1. Ba2AgGa3 [Fmmm, No. 69]: DFT (r2SCAN) plasma energy 2.79 eV, r.m.s. Fermi speed 4.09 ×10⁵ m/s, ρλ 28.7 ×10⁻¹⁶ Ω m², ωp,min 1.52 eV, highest plasma frequency ωp in any direction 3.33 eV, ρλ product along the best axis 21.7 ×10⁻¹⁶ Ω m²